Calculated properties

GGA-PBE gives NiAs-type PtSn [P63/mmc] a DOS within ~0.2 eV of EF of 0.362 states/eV per atom and a mean carrier speed at the Fermi energy of 9.744 10⁵ m/s.
GGA-PBE predicts that rhombohedral TaSiC2 [R3m, rhombohedral] has a DOS within ~0.2 eV of EF of 0.389 states/eV per atom and a mean carrier speed at the Fermi energy of 3.646 10⁵ m/s.
GGA-PBE gives a tetragonal ordered Mg0.5Hg0.5S(110) slab [P4/mmm, tetragonal] (8.1-Å-thick slab) (remark: doubtful) a DOS within ~0.2 eV of EF of 0.118 states/eV per atom.
GGA-PBE gives the (010) surface of Ni2GeSi [Pmn21] (16.0 Å film) a DOS within ~0.2 eV of EF of 0.446 states/eV per atom.